Formula & Space group & System & Functional & Result \\
\hline
RuIr & R-3m, rhombohedral & - & r²SCAN & DOS within ~0.4 eV of EF 0.935 states/eV per atom \\
(010) PdNiSi2 surface & Pmmn, orthorhombic & t_film = 6.6 Å & GGA-PBEsol & DOS within ~0.2 eV of EF 0.309 states/eV per atom \\
SnSi3Ge4 & P-43m, cubic & - & MACE-MPA-0 (machine-learned potential) & volume per atom 23.2 Å³/atom \\
Hf2AuCuSi4 & P-4m2, tetragonal & Mn incorporated on the Cu sublattice (Mn_Cu), 1-in-4 replacement & MACE-MPA-0 (machine-learned potential) & substitution energy E_sub 0.01 eV \\